First-principles data

| crystal | space group | system | theory | result |
|---|---|---|---|---|
| Mo2V2S5Te3 | Cm | Se substituting for Te (site 3 of 3), 1 in 6 | r2SCAN+D3(BJ)-ATM | DOS near E_F (about ±0.4 eV) 0.514 states/eV per atom |
| perovskite Ti3AlC | - | As_Al, 25% As doping | DFT (r2SCAN) | DOS near E_F (about ±0.4 eV) 0.665 states/eV per atom |
| tetragonal ZrSc2Sn | P4/mmm, #123 | - | DFT-PBEsol | DOS near E_F (about ±0.4 eV) 1.297 states/eV per atom; modulus of rigidity (Hill average) 39.59 GPa; polycrystalline Young's modulus (Hill) 102.5 GPa; excess enthalpy over a mechanical mixture of Pm-3m Sc3Sn and Pm-3m Zr3Sn 7.234 meV/atom; Poisson's ratio from the Hill-averaged bulk and shear moduli 0.295; longitudinal sound velocity v_l (polycrystalline) 4.861 km s⁻¹ |
| Ti9InGa2N3 | P-3m1 | - | vdW-DF-cx | DOS near E_F (about ±0.4 eV) 1.060 states/eV per atom |
| orthorhombic MnFePd3Ni3 | Pmmm, #47 | - | SOGGA11 | DOS near E_F (about ±0.4 eV) 0.848 states/eV per atom; degree of spin polarisation around E_F -22.68 %; highest spin magnetic moment among all atomic sites 3.575 μ_B |
| In12GaSn3 | P4/mmm | neutral In vacancy (site 5 of 5), 32-atom cell | r2SCAN+SOC | DOS near E_F (about ±0.4 eV) 0.478 states/eV per atom |
| rhombohedral Zr6AlO | R-3, #148 | - | DFT (r2SCAN) | DOS near E_F (about ±0.4 eV) 0.832 states/eV per atom |
| monoclinic Ta2PdSe6 | C2/m, #12 | - | DFT (r2SCAN) | DOS near E_F (about ±0.4 eV) 0.149 states/eV per atom |